Crystal & Space group & Case & Method & Remark & Result \\
\hline
KNaWO$_2$F$_4$ & No. 129 & neutral vacant oxygen site (Va$_{\mathrm{O}}$) (site 1 of 2), 36-site supercell & r2SCANh & doubtful & calculated maximum bandgap in the neighbourhood of the Fermi energy 1.621 eV; net μ$_{spin}$ per cell 0.500 μ_B; maximum local spin moment 0.434 μ_B \\
La3Ag3In & P-1 & neutral B interstitial, 28-atom cell & r2SCAN+D3(BJ)-ATM & - & density of states within about 0.4 eV of the Fermi energy 0.897 states/eV per atom \\
Zr$_3$InC & No. 63 & tin-for-indium substitution (Sn$_{\mathrm{In}}$), 1 out of 6 & DFT-r2SCAN & - & density of states within about 0.4 eV of the Fermi energy 0.581 states/eV per atom \\
NaICl$_2$ & No. 194 & selenium-for-iodine substitution (Se$_{\mathrm{I}}$), 1 out of 8 & HSE06+SOC & doubtful & calculated maximum bandgap in the neighbourhood of the Fermi energy 1.294 eV \\
TaRuCo$_2$ & No. 139 & - & LDA (VWN) & - & density of states within about 0.2 eV of the Fermi energy 0.831 states/eV per atom; avg. Fermi velocity v$_F$ 3.024 10⁵ m/s \\
ZrGaSe & P4/nmm & (100) surface, 7.3 Å film & DFT-PBEsol & - & vacuum work function 4.4 eV \\
Cs2MoOBr5 & I4mm & N substituting for O, 1 in 4 & DFT-HSE06 & - & calculated energy gap between occupied and unoccupied states 1.633 eV; net μ$_{spin}$ per cell 3 μ_B; maximum local spin moment 0.480 μ_B \\
Ti$_2$VCN$_2$ & No. 139 & neutral vacant vanadium site (Va$_{\mathrm{V}}$), 30-site supercell & DFT-HSE06 & - & density of states within about 0.4 eV of the Fermi energy 0.186 states/eV per atom \\
RuIr2Co & - & (100) film, about 8 Å thick ({110} on the underlying tetragonal axes), with Ni for the outermost Ru & DFT-r2SCAN & - & total magnetic moment per atom 0.8 μB per atom \\
ZrTi$_5$ (10$\bar{1}$0) & No. 189 & 4.4 Å thick & BEEF-vdW & - & calculated band gap E$_g$ 0.0 eV \\
Sr$_3$Mg$_2$Zn$_7$ (100) & No. 12 & 14.0 Å thick & r2SCAN+SOC & - & density of states within about 0.2 eV of the Fermi energy 0.552 states/eV per atom \\
Hf3S2Se2Te2 & C2 & sheet, 2 layers & HSE12s & - & ionisation energy 5.9 eV \\